DFT results

DFT-LDA run on AgAlS2 (silver aluminum sulfide) (space group C2/c) finished: calculated smallest direct gap = 2.235 eV [experimental value: AgAlS2 (chalcopyrite, I-42d): band gap = 3.13 eV]